DFT results

## BeBON in R3m, rhombohedral
r2SCAN meta-GGA results
K0: 299 GPa

## Pt4CuInBi3 in P-6m2, hexagonal
r2SCAN meta-GGA results
K0: 126 GPa

## TlFeOF2 in P4/mmm, tetragonal
r2SCAN+U results
K0: 105 GPa

## RuIr2ZnGa2Ge2 in Pnna, orthorhombic
r2SCAN meta-GGA results
K0: 177 GPa

## Al2Si2O7 in P-1, triclinic
r2SCAN meta-GGA results
K0: 154 GPa

## LaOI in P4/nmm, tetragonal
r2SCAN+rVV10 results
K0: 32 GPa

## CaDyTe2 in P4/mmm, tetragonal
r2SCAN meta-GGA results
K0: 55 GPa

## TaNbN2 in P-6m2, hexagonal
r2SCAN meta-GGA results
K0: 346 GPa

## Cs2ZnAlAs2Br in I-4m2
r2SCAN meta-GGA results
K0: 28 GPa

## FeTi6SbO16 in Pmmm
r2SCAN+U results
K0: 227 GPa

## CsKPdC2 in C2/m
r2SCAN meta-GGA results
K0: 33 GPa

## CuTiO3 in P1
r2SCAN+U results
K0: 198 GPa

## Zr3Cu2AlN in Fd-3m, cubic
DFT (PBEsol) results
K0: 159 GPa

## CoNi2Be3 in P-3m1, trigonal
r2SCAN meta-GGA results
K0: 206 GPa

## hexagonal Sb2Te
r2SCAN+D4 results
K0: 33 GPa

## Ho5In3Al in P63/mcm, hexagonal
DFT (PBEsol) results
K0: 64 GPa

## SrZnSiS4 in P31
r2SCAN+rVV10 results
K0: 42 GPa

## LaAg3O6 in C2/m, monoclinic
r2SCAN meta-GGA results
K0: 94 GPa

## wilkmanite (Ni3Se4) in C2/m
r2SCAN meta-GGA results
K0: 81 GPa

## RhPTe in P213, cubic
r2SCAN meta-GGA results
K0: 141 GPa

## ZrTiNb2O6N2 in P-1, triclinic
r2SCAN meta-GGA results
K0: 226 GPa

## CsDySb2Te5 in Pnma, orthorhombic
r2SCAN+rVV10 results
K0: 27 GPa

## Si3Se2S4 in Fdd2, orthorhombic
r2SCAN+rVV10 results
K0: 26 GPa

## Re2Mn3Si in P63/mmc, hexagonal
r2SCAN meta-GGA results
K0: 239 GPa

## Sr5CaSn2Se4S4 in Cm, monoclinic
r2SCAN+rVV10 results
K0: 45 GPa

## Li2ZrBi2 in P-3m1, trigonal
r2SCAN meta-GGA results
K0: 43 GPa

## β′-MoO3
r2SCAN+U results
K0: 35 GPa

## AuSbTe in P212121, orthorhombic
r2SCAN+rVV10 results
K0: 35 GPa

## NiW2O6 in P42/mnm, tetragonal
r2SCAN+U results
K0: 216 GPa

## Nd7Cu8O16 in I4/mmm, tetragonal
r2SCAN meta-GGA results
K0: 143 GPa

## vacancy-ordered double perovskite Cs2PtI6
r2SCAN+rVV10 results
K0: 15 GPa

## Zr3TiTa16N24 in C2/m, monoclinic
r2SCAN meta-GGA results
K0: 297 GPa